{"compound": "Mg2GeSe4", "space_group": "Pnma, orthorhombic", "method": "r2SCAN-L", "E_f [eV/atom]": -0.9}
{"compound": "inverse spinel CoGa2O4", "space_group": "Imma, orthorhombic", "method": "BLYP", "E_f [eV/atom]": -1.5}